Simulation summary

LAK on r²SCAN geometries predicts that 4H-SiC (P63mc) doped with selenium to 3.0×10²¹ cm⁻³ (6.25% of the carbon sites) (periodic array of neutral dopants, site beside 4 Si (hexagonal), at the undoped r2SCAN lattice, site symmetry 3m, no spin-orbit coupling) (remark: not checked against measurements; the structure may be peculiar to so small a cell; another form is close in energy, and other methods may prefer it; the conduction band edge is ill-defined) has a doping-induced shift of the fourth-lowest split conduction-band-edge level of 0.341 eV and a relative spectral weight of the fourth-lowest level of the split CB edge of 26 %. HSE06 on r²SCAN geometries predicts that heavily sulfur-doped 4H-SiC (P6_3mc) with 1.56% silicon-site substitution (7.6×10²⁰ cm⁻³) (periodic array of neutral dopants, site beside 4 C (hexagonal), at the undoped r2SCAN lattice, site symmetry m, no spin-orbit coupling) (remark: not checked against measurements; another form is close in energy, and other methods may prefer it) has a doping-induced shift of the fourth-lowest split conduction-band-edge level of 0.318 eV and a relative spectral weight of the fourth-lowest level of the split CB edge of 7 %.